Simulation summary

The hafnium–calcium complex (HfAl–CaAl) in wurtzite aluminium nitride [P63mc] (charge +1, spin 1/2, about C1 symmetry, nucleus: N with 3 Al at 1.90 to 1.94 Å and 1 Ca at 2.19 Å, with the most spin) was studied in DD-PBE0 on HSE06 geometries, where its isotropic ¹⁴N hyperfine coupling a equals 24.0 MHz, its axial ¹⁴N hyperfine coupling b (A∥ = a + 2b) equals 35.7 MHz, its quadrupole coupling eQVzz/h of ¹⁴N equals 4.98 MHz and its net spin on the atom (in its Voronoi cell) equals 0.746 electrons.